First-principles data

[DFT-r2SCAN] Cu4Ga3Sn3 in P3m1: reflectivity at 589 nm = 75.73 %, real refractive index (589 nm) = 2.628, imaginary part of the refractive index at 589 nm = 5.491, real refractive index (193 nm) = 0.714, imaginary part of the refractive index at 193 nm = 2.091
[DFT-PBEsol] RuSbP in #31: frequency of the lowest Γ-point optical mode (negative values denote imaginary frequencies) = 94.37 cm^-1
[HSE06+D3(BJ)] C20H12As4S4 in #15: volume per atom = 13.3 Å³ per atom
[DFT-PBEsol] Ni5Co2Pt4 in #8, at the lattice parameters of Ni5Co2Cu4: mean nearest-neighbour (NN) spacing = 2.379 angstrom, mean bond length between the Pt site and its 12 nearest neighbours = 2.503 angstrom
[HISS] NaCP in #8, external pressure of 0.5 GPa: electron band mass = 0.55 m_e
[LDA (VWN)] W3VS8 in #187: magnetic moment = 0.03 μB/atom
[revM11] Hg3CdS2Se2 in #35, at the lattice parameters of Hg3PbS2Se2: calculated energy gap = 4.84 eV
[BEEF-vdW] C18H12Br4 in #2: calculated smallest direct gap = 1.572 eV